Simulation summary

1. valentinite (Sb$_2$O$_3$): r2SCAN mean electron effective mass 0.58 electron masses
2. CoY$_3$La [Pm$\bar{3}$m, no. 221]: r2SCAN field gradient Vzz (La) 0.00 ×10²¹ V/m², field gradient Vzz (Y) -11.3 ×10²¹ V/m², field gradient's asymmetry (Y) 0.00, field gradient Vzz (Co) 0.00 ×10²¹ V/m²
3. Cu$_4$CaSb$_2$ [R$\bar{3}$m, no. 166]: r2SCAN states at the Fermi level per eV per atom of its element (Ca 3d) 0.37, states at the Fermi level per eV per atom of its element (Cu 3d) 0.074, states at the Fermi level per eV per atom of its element (Sb 5s) 0.012, states at the Fermi level per eV per atom of its element (Sb 5p) 0.30
4. Ir$_6$HfY$_5$ [Cmmm, no. 65]: r2SCAN plasma frequency 4.47 eV, rms Fermi velocity 6.34 ×10⁵ m/s, resistivity times mean free path 17.5 ×10⁻¹⁶ Ω m², lowest plasma frequency 3.24 eV, highest plasma frequency 6.23 eV, resistivity times mean free path along best axis 10.3 ×10⁻¹⁶ Ω m²